DFT (r2SCAN) predicts that the (0001) surface of Ba4Ce2BiNbO12 (R-3) has a γ_surf of 0.51 J m⁻².
DFT (r2SCAN) gives the (001) surface plane of Y₂WN₂ (P4/nmm, tetragonal) a γ_surf of 1.25 J m⁻².
DFT (r2SCAN) gives the (211̄) surface plane of Ti₄NbOs (C2/m, monoclinic) a γ_surf of 2.31 J m⁻².
DFT (r2SCAN) gives the (100) surface plane of WNiBe (Imma, orthorhombic) (nonmagnetic calculation) a γ_surf of 3.27 J m⁻².
r2SCAN+rVV10 predicts that the (102) surface plane of tetragonal silver(I) iodide has a γ_surf of 0.23 J m⁻².
DFT (r2SCAN) predicts that the (112̄) surface plane of Cs₃AlO₃ (C2/m, monoclinic) has a γ_surf of 0.27 J m⁻².
DFT (r2SCAN) gives the (130) surface of HfV2N3 (Immm) a γ_surf of 1.60 J m⁻².
DFT (r2SCAN) gives the (011) surface of CrVO4-type VPO4 (Cmcm) a γ_surf of 1.09 J m⁻².